Simulation summary

1. ordered Hf0.5Zr0.5O2 in No. 7, W-N pair (W(Hf)–N(O)), polar orthorhombic phase, Hf and Zr in alternate (001) planes, charge +3, on the O site with 2 Hf at 2.04 to 2.13 Å and 1 Zr at 2.17 Å, atom: O with 1 N at 1.47 Å, 1 Hf at 2.20 Å, 1 W at 2.22 Å and 1 Zr at 2.41 Å, 1.5 Å from the defect: DFT (r2SCAN) O Bader charge q (ground state) -0.88 e, O Bader charge variation ΔQ with respect to the perfect lattice 0.44 e
2. amorphous In-Ga-Zn-O (In:Ga:Zn = 3:2:1), O atom (neighbours In at 2.10 Å (which has 6 O), In at 2.18 Å (6 O), In at 2.19 Å (5 O), In at 2.64 Å (6 O)), defect-free, melt-quenched sample 8, broadened by 1 eV, energy scale aligned to the experimental peak of ZnO: r2SCAN with a full core hole (remark: such values missed their lab check; a learned potential made the glass) oxygen K-edge XAS onset (0.25 Mb cross-section threshold) 531.25 eV, O K-edge absorption centroid position in the 528–548 eV window 538.20 eV, O K-edge XANES peak energy (peak 1 of 2) 532.8 eV, O K-edge absorption peak energy (2nd of 2 peaks) 539.7 eV
3. Ti at the Σ9 (114)[1-10] symmetric tilt grain boundary in fcc Ir, 0.8 solute atoms per nm²: RPBE (remark: the same calculation in r2SCAN missed its lab check; a lower structure may exist) ΔE_seg of the lowest-energy segregation site vs. the most stable bulk Ir site (negative = favourable) -0.42 eV
4. rutile O2Ti, H interstitial defect (H(i)), net magnetization 0 μB (q = +1), 1 μB (q = 0): HISS (remark: depends on the cell's size) mass-weighted structural difference ΔQ = (Σ m_i ΔR_i²)^½ between charge states +1 and 0 1.82 amu^½ Å, largest single-atom relaxation between charge states +1 and 0 0.12 Å
5. Ru in No. 194, W_Ru + O_i defect complex, supercell: 96 sites, separation: 1.92 Å, shared host neighbors: none, Ru neighbors of O: 3: DFT (r2SCAN) closest O-Ru contact 1.87 Å
6. the second transition state in the aqueous cleavage of the Si-O bond of Si(OH)2-O in the ring Si(OH)2O(SiH2O)4 (a cluster model of SiO2) by HF with H3PO4, 3 further explicit waters, etchant at 1 mol/L, its parts already together, associative path; at this point: H transfer: B3LYP-D4/C-PCM silicon–oxygen separation along the bond to the leaving group 1.838 Å, imaginary frequency (absolute value) 547 1/cm
7. second transition state in the aqueous oxidation of the Si-Si bond of Si(SiH3)3-SiH3 (a cluster model of silicon) by H2O2 with F⁻, 3 further explicit waters, etchant at 1 mol/L, its parts already together, multistep oxidation; at this point: 2 Si-O bonds form, O-O breaks and H transfer: ωB97M-V/SMD//B3LYP-D4 Wiberg bond order (WBO) of the silicon–silicon bond to the leaving group 0.16, IAO-derived charge of the silicon center -0.45 e, IAO charge on the leaving Si 1.03 e, Wiberg bond order of the Si–O bond being formed 0.15
8. CaF2 in Fm-3m, O on F's site next to interstitial F, in its lowest form at each charge: DFT (r2SCAN) (remark: the supercell may bias an open shell's anisotropy; not checked against measurements) min eig(P_ij), elastic dipole tensor, q = -1, E_F − E_VBM = 0 (positive for expansion) 4.5 eV, P_2 (principal elastic dipole components ordered P_1 ≤ P_2 ≤ P_3, positive = expansive), q = -1, E_F = E_VBM 6.3 eV, largest eigenvalue of the defect force-dipole tensor at charge -1, with the Fermi level at the valence band edge (positive when the defect expands the lattice) 6.3 eV
9. bare monoclinic-phase ZrO2 (-111) substrate, O atom (in C3H7O; bonded to C, and to Zr of the surface) of reacted Ti(OiPr)4 (split into C9H21O3Ti (on O and Zr) and C3H7O (on Zr)), θ = 0.56 nm⁻²: r2SCAN ΔSCF on r2SCAN+rVV10 geometries (remark: not checked against measurements; other products may be lower) O 1s core-level shift (CLS) vs. O bonded to C and Ti in gas-phase Ti(OiPr)4 -1.09 eV, initial-state part of the O 1s shift (relative to O bonded to C and Ti in gaseous Ti(OiPr)4) -0.08 eV, final-state (screening) part of the O 1s shift (relative to O bonded to C and Ti in gaseous Ti(OiPr)4) -1.01 eV
10. Al3Ti in No. 139, freestanding 1.83 nm thick membrane with (112) surface orientation, made, D0₂₂ structure, 8 atomic layers, 300 K, current along [1-10]: PBEsol on rescaled r2SCAN geometries (remark: not checked against measurements; functionals differ widely on its moments) conductance per unit width in the ballistic limit 7.65 G₀/nm, ballistic conductance per unit cross-sectional area 0.325 ×10¹⁵ S/m², ballistic conductance per area normalized to the bulk value 0.663, conductivity relative to bulk at the same constant relaxation time 0.393
11. bare wurtzite ZnO(10-10), C atom (in C4H10AlO; bonded to 3 H and C; one of 2 alike) of the adsorbed product of the step AlMe2(OiPr) → AlMe(OiPr)* + Me*, coverage 0.75 per nm²: HSE06 ΔSCF on r2SCAN+rVV10 geometries (remark: not checked against measurements; the product may have lower forms) C 1s binding energy shift relative to C bonded to 3 H and C in gas-phase AlMe2(OiPr) -0.54 eV
12. Si2Cl6* → 2 SiCl3* on Si-terminated tetragonal MoSi2(112) with 9.7 O/nm² preadsorbed, slab area 1.24 × 10⁻¹⁴ cm² per cell: harmonic transition-state theory on r2SCAN+rVV10//rev-vdW-DF2 (remark: the same calculation in rev-vdW-DF2 missed its lab check on clean surfaces' barriers; the surface itself rearranges; counts from the reactant's rearranged layer; the top may be too high, as its layer is in a higher form than the reactant's; the search may have missed a lower arrangement of the layer; may include a further rebuilding of the surface; a lower path may have been missed; only an estimate, as no saddle converged; may be too fast, as any rise to the separated fragments isn't counted) log10 of the reactive sticking coefficient at 300 °C, neglecting site blocking by the layer -21.0
13. second transition state (TS2) in the mechanism by which HF cleaves the Ga–As bond of Ga(OH)2(H2O)-AsH2 (a cluster representing GaAs) in water, 2 further explicit waters, etchant at 1 mol/L, a path on which the metal first binds the new group; at this point: 3 H transfers: B3LYP-D4/C-PCM gallium–arsenic separation along the bond to the leaving group 2.436 Å, imaginary frequency (absolute value) 1091 1/cm
14. N5Ta3 in No. 63, Pd at the Ta position (Pd(Ta)), 4c site, 6-fold coordinated by nitrogen, average site–N distance 2.08 Å: r2SCAN with HSE06 band edges ZPL (h⁺ capture at q = +2) 1.26 eV, relaxation energy for hole capture in charge state +2 0.63 eV, average phonon energy for hole capture in charge state +2 144 meV, classical nonradiative hole-trapping barrier (defect charge +2 before capture) 0.16 eV
15. monoclinic ZrO2(010) between TiN(001) electrodes with 5.5 more O per nm², O atom (bonded to 3 Zr at 2.02 to 2.12 Å; 3.5 Å from the defect's centre; 4.2 Å into the monoclinic ZrO2(010) from the electrode's outer plane) at interstitial F (2.1 Å into the monoclinic ZrO2(010) from the electrode's outer plane) in a stack: DFT (r2SCAN) (remark: one small model of the interface; includes a wider rearrangement of the stack) q_Bader(O) in the ground state -1.30 e, core-hole-induced increase in on-site electron occupation for bands within about 1 eV of E_F 0.00
16. near-interfacial oxygen vacancy in the HfO2/GaN(0001) system, 3.3 Å into amorphous HfO2 from interface 1 (Ga face, (0001), of GaN), site bonded to 4 Hf: hybrid DFT (HSE06) (remark: one site in one model; not converged with the cell's size; this method missed its lab check) effective correlation energy U (negative for negative-U behavior), charge state 0 1.05 eV, effective correlation energy U (negative for negative-U behavior), charge state -1 -0.36 eV